Compound	Case	Functional	Remark	Core-level N 1s binding-energy shift (relative to N bonded to 2 C in gaseous triazole) [eV]
dried amorphous SiO2, with strained, exposed Si and 1.4 free OH per nm²	N atom (bonded to 2 C, and to Si of the surface) of intact adsorbed 1,2,4-triazole, coverage 0.69 per nm²	PBEsol ΔSCF on r2SCAN+rVV10 geometries	not checked against measurements; one small patch, and a learned potential made the glass; the surface is metastable, as it has a lower form	2.29